Calculated properties

hexagonal Co in P6_3/mmc, no. 194, decohesion at a (0001) layer of phosphorus atoms substituting for cobalt, 4.78 P atoms/nm² (1 per 4 primitive surface cells), charge-neutral supercell, cleaved between atomic layers 1.98 Å apart; r2SCAN on rescaled PBEsol geometries (remark: the same calculation in PBEsol missed its lab check); change in the relaxed work of separation per P atom (its segregation energy from the crystal to the new surface, negative if it embrittles): -1.09 eV; relative change in the relaxed work of separation (from the pure crystal's): -18.9 %